r2SCAN+rVV10 gives the band of the antisymmetric La-O stretch of O bonded to three La and Si (2 modes per cell) at the reacting site after the step SiMe3(NMe2) → SiMe3* + NMe2* on bare hexagonal La2O3(0001) (1.2 nm² cell) (remark: not checked against measurements; the product may have lower forms; less sure, as it couples to atoms that were held) an IR intensity per cell with the field normal to the surface of 0.8 km/mol.

DFT (PBEsol) gives the band of the O-H stretch of weakly hydrogen-bonded OH bonded to Hf and Si (one mode per cell) at the reacting site before the step (O)2HfCl2* + H2O → (O)2HfCl(OH)* + HCl (earlier: HfCl4 binds at O-H and loses Cl as HCl, then the grafted group loses Cl as HCl to another O-H) on amorphous SiO2 with 4.1 OH per nm² (1.5 nm² cell) (remark: not checked against measurements; one small patch, and a learned potential made the glass; rough, from few k-points) an in-plane IR intensity per cell (x + y) of 240 km/mol.

DFT (PBEsol) predicts that the band of the Si-N stretch of NH2 bonded to Si (mixed with the motion of the slab's own bonds; 4 modes per cell) at the reacting site after the step Mo(CO)6 → Mo(CO)5* + CO on β-Si3N4(0001) with 6.0 NH2 and 6.0 NH per nm² (1.5 nm² cell) (remark: not checked against measurements; the product may have lower forms) has an IR intensity per cell with the field normal to the surface of 50 km/mol.

r2SCAN+rVV10 gives the band of the antisymmetric Si-Cl stretch of Cl bonded to Si (one mode per cell) at the reacting site after the step SiCl2(g) → SiCl2* (at neighbouring atoms of two dimers in one row (bare Ge and bare Ge)) on clean, 2×1-reconstructed (001) face of silicon (cell area 2.4 nm²) (remark: not checked against measurements; the product may have lower forms) an IR intensity per cell with the field normal to the surface of 50 km/mol.

DFT (PBEsol) gives the band of the bend of OH bonded to two Hf (the higher in wavenumber of 2 such; one mode per cell) at the reacting site after the step N-H* + SiMe3(NMe2) → N-SiMe3* + HNMe2 on aminated monoclinic HfO2(001), with 3.8 bridging NH2 and 3.8 bridging OH per nm² (1.1 nm² cell) (remark: not checked against measurements; the product may have lower forms) an IR intensity per cell with the field normal to the surface of 0.3 km/mol.

rev-vdW-DF2 gives the band of the antisymmetric Ga-N stretch of N bonded to three Ga and Hf (mixed with the symmetric Hf-N stretch of N bonded to three Ga and Hf; the highest in wavenumber of 3 such; one mode per cell) at the reacting site after the step HfCl4 → HfCl3* + Cl* on bare GaN(10-10) (cell area 1.0 nm²) (remark: not checked against measurements; the product may have lower forms) an IR intensity per cell with the field normal to the surface of 26 km/mol.

DFT (PBEsol) gives the band of the bend of OH bonded to Ga and In (the highest in wavenumber of 3 such; one mode per cell) at the reacting site after the step O-H* + O-SiH2(NEt2)* → (O)2SiH2* + HNEt2 (earlier: SiH2(NEt2)2 binds at O-H and loses NEt2 as HNEt2) on amorphous InGaZnO4 with a surface OH density of 6.9 nm⁻² (cell area 1.2 nm²) (remark: not checked against measurements; one small patch, and a learned potential made the glass; the product may have lower forms) an IR intensity per cell with the field normal to the surface of 5.1 km/mol.

DFT (PBEsol) predicts that the band of the skeletal bend at C bonded to Mo and O (mixed with the skeletal bend at Mo bonded to three Al and five C; the 4th highest in wavenumber of 4 such; one mode per cell) at the reacting site after the step Mo(CO)6 → Mo(CO)5* + CO* on clean Al(111) (cell area 1.1 nm²) (remark: not checked against measurements; the product may have lower forms) has an IR intensity per cell with the field normal to the surface of 0.0 km/mol.

rev-vdW-DF2 predicts that the band of the skeletal bend at CH bonded to two C and two Mo (the lower in wavenumber of 2 such; 2 modes per cell) at the reacting site before the step C5H5* + H* → CpH (earlier: CpH dissociates at a bond to H) on bare Mo(110) (1.1 nm² cell) (remark: not checked against measurements) has an IR intensity per cell with the field normal to the surface of 0.0 km/mol.

DFT (PBEsol) predicts that the band of the antisymmetric B-H stretch of BH2 bonded to two Si (one mode per cell) at the reacting site after the step B2H6(g) → BH3* + BH3(g) (at the two atoms of one dimer (bare Si and bare Si)) on otherwise H-covered Si0.25Ge0.75(001)-2×1 (2.5 nm² cell) (remark: not checked against measurements; the product may have lower forms; rough, from few k-points) has an in-plane IR intensity per cell (x + y) of 32 km/mol.

DFT (PBEsol) predicts that the band of the umbrella of CH3 bonded to Si (3 modes per cell) at the reacting site after the step S-H* + SiMe3(NMe2) → S-SiMe3* + HNMe2 on Ge(100)-2×1 saturated with one SH and one H per dimer (SH groups aligned on one side of the row) (cell area 1.3 nm²) (remark: not checked against measurements; the product may have lower forms) has an IR intensity per cell with the field normal to the surface of 14 km/mol.

DFT (PBEsol) predicts that the band of the W-F stretch of F bonded to W (one mode per cell) at the reacting site after the step WF6 → WF5* + F* on bare Ru(0001) (1.0 nm² cell) (remark: not checked against measurements; the product may have lower forms) has an IR intensity per cell with the field normal to the surface of 52 km/mol.

rev-vdW-DF2 predicts that the band of the Ga-N stretch of N bonded to two C and Ga (mixed with the skeletal bend at N bonded to two C and Ga; the higher in wavenumber of 2 such; one mode per cell) at the reacting site after the step SiMe3(NMe2) → SiMe3* + NMe2* on bare GaAs(110) (cell area 1.4 nm²) (remark: not checked against measurements; the product may have lower forms) has an IR intensity per cell with the field normal to the surface of 2.2 km/mol.

r2SCAN+rVV10 gives the band of the Al-O stretch of O bonded to Al and Hf (one mode per cell) at the reacting site after the step HfCl3* → HfCl2* + Cl* (earlier: HfCl4 dissociates at its bond to Cl) on clean α-Al2O3(0001) surface (cell area 1.4 nm²) (remark: not checked against measurements; other bonds also changed, which the equation doesn't show; the product may have lower forms; less sure, as it couples to atoms that were held) an IR intensity per cell with the field normal to the surface of 67 km/mol.

DFT (PBEsol) gives the band of the symmetric C-H stretch of CH3 bonded to Si (3 modes per cell) at the reacting site after the step SiMe3(NMe2) → SiMe3* + NMe2* on clean Cu(111) (cell area 0.9 nm²) (remark: not checked against measurements; the product may have lower forms) an IR intensity per cell with the field normal to the surface of 6.9 km/mol.

DFT (PBEsol) predicts that the band of the symmetric Si-C stretch of CH3 bonded to Si (one mode per cell) at the reacting site after the step SiMe3(NMe2) → SiMe3* + NMe2* on bare InAs(110) (cell area 1.6 nm²) (remark: not checked against measurements; the product may have lower forms) has an IR intensity per cell with the field normal to the surface of 3.4 km/mol.

r2SCAN+rVV10 predicts that the band of the O-H stretch of weakly hydrogen-bonded OH bonded to Si (3 modes per cell) at the reacting site after the step O-H* + HfCl4 → O-HfCl3* + HCl on OH-terminated 4H-SiC(0001) (one OH per surface Si atom) (cell area 1.0 nm²) (remark: not checked against measurements; an idealized termination; the product may have lower forms) has an IR intensity per cell with the field normal to the surface of 32 km/mol.